Computed values

Na$_{2}$CsNbO$_{4}$ [I$\bar{4}$2m] by vdW-DF3-opt2 -> calculated minimum direct energy gap 3.856 eV
copper zinc silicon selenide [I$\bar{4}$2m] by HSE03 -> calculated E$_{gap}$ 1.4 eV; vs experiment: Cu2ZnSiSe4 (wurtz-stannite, Pmn21): band gap 2.2 eV (indirect, E parallel to c, extrapolated to 0 K)
VNbWC$_{3}$ [I4mm], +0.5% [100] uniaxial strain by PBEsol -> average volume per atom 10 Å³ per atom
Ca$_{2}$Y$_{2}$AgAuTe$_{6}$ [Amm2] by PBEsol -> CBM effective mass 0.47 m_0